Simulation summary

We ran CCSD(T)//ωB97X-D3(BJ) on the gas-phase dissociative ionization e⁻ + InMe(NMe2) → InMe + NMe2⁺ (rearranged) + 2 e⁻ (remark: not checked against measurements) and found that its thermochemical threshold at 0 K is 6.82 eV.
We ran CCSD(T)//ωB97X-D3(BJ) on the gas-phase ion-pair formation e⁻ + GaBr3(OMe2) → GaBr3⁻ + Me2O⁺ + e⁻ (remark: not checked against measurements) and found that its thermochemical threshold at 0 K is 8.98 eV.
We ran CCSD(T)//ωB97X-D3(BJ) on neutral loss of C6H6 on electron ionization of gaseous Mo(C6H6)(CO) (products: Mo(CO)⁺ + C6H6 + 2 e⁻) (remark: not checked against measurements; a large triples correction) and found that its thermochemical threshold at 0 K is 9.31 eV.
When the gas-phase dissociative ionization e⁻ + P(iPr)3 → P(iPr)2⁺ + iPr + 2 e⁻ is calculated with PBE0-D3(BJ)//ωB97X-D3(BJ) (remark: not checked against measurements), the thermochemical threshold at 0 K is 9.71 eV.
We ran PBE0-D3(BJ)//ωB97X-D3(BJ) on gas-phase dissociative electron capture by ZrCl3(CF3COCHCOCF3) yielding CF3COCHCOCF3⁻ and neutral ZrCl3 (hfac: hexafluoroacetylacetonato) (remark: not checked against measurements) and found that its thermochemical threshold at 0 K is 1.03 eV.
When the gas-phase DEA channel of Ni(CO)(PH3) to CO and a loosely bound Ni(PH3)⁻ anion complex is calculated with CCSD(T)//ωB97X-D3(BJ) (remark: not checked against measurements; some of this molecule's thresholds have a large triples correction), the thermochemical threshold at 0 K is 2.16 eV.
We ran ωB97M-V//ωB97X-D3(BJ) on the gas-phase ion-pair formation e⁻ + BMe2(OPh) → BMe2⁺ + OPh⁻ + e⁻ (remark: not checked against measurements) and found that its thermochemical threshold at 0 K is 8.77 eV.
When the gas-phase ion-pair formation e⁻ + Zr(NMe2)(OH) → Zr(OH)⁻ + NMe2⁺ (rearranged) + e⁻ is calculated with B2GP-PLYP-D3(BJ)//ωB97X-D3(BJ) (remark: not checked against measurements; a ground state's spin is unsure; spin-contaminated), the thermochemical threshold at 0 K is 9.18 eV.
When the gas-phase dissociative ionization e⁻ + Sc(NEtMe)2(OH) → Sc(NEtMe)(OH)⁺ + NEtMe + 2 e⁻ is calculated with ωB97M-V//ωB97X-D3(BJ) (remark: not checked against measurements), the thermochemical threshold at 0 K is 8.95 eV.
When the electron-induced ion-pair dissociation of gaseous LaCl2(NiPr2) into the LaCl2⁻ anion and a rearranged NiPr2⁺ cation is calculated with B2GP-PLYP-D3(BJ)//ωB97X-D3(BJ) (remark: not checked against measurements), the thermochemical threshold at 0 K is 7.20 eV.
When the gas-phase dissociative ionization e⁻ + Cu(nacnac)(SMe2) → Cu(nacnac)⁺ + Me2S + 2 e⁻ (nacnac: N,N'-dimethyl-2,4-pentanediiminato) is calculated with PBE0-D3(BJ)//ωB97X-D3(BJ) (remark: not checked against measurements), the thermochemical threshold at 0 K is 7.64 eV.
When the gas-phase dissociative ionization e⁻ + BMe3(SMe2) → BMe3⁺ + Me2S + 2 e⁻ is calculated with PBE0-D3(BJ)//ωB97X-D3(BJ) (remark: not checked against measurements), the thermochemical threshold at 0 K is 9.98 eV.